{"formula": "2H-SnS₂", "sg": "#164", "case": "+2.25% shear, axes [0001] and [11-20]", "xc": "sX-LDA", "theoretical minimum direct band gap [eV]": 2.438, "strain energy E_s [meV/atom]": 0.337, "shear stress component [GPa]": 0.194, "experiment": "unstrained SnS2 (CdI2 type (C6), P-3m1): smallest direct gap = 2.88 eV (direct transition, optical absorption)"}
{"formula": "monoclinic CsRbAu₂I₂F₄", "sg": "#8", "xc": "GGA-PBEsol", "ρ_calc [g/cm^3]": 5.256, "mean nearest-neighbour distance [Å]": 2.328, "lattice constant b [Å]": 6.826, "c-axis length [Å]": 9.170, "lattice parameter β (conventional cell) [deg]": 106.5, "mean first-shell distance ⟨R⟩ for the I site [Å]": 2.543}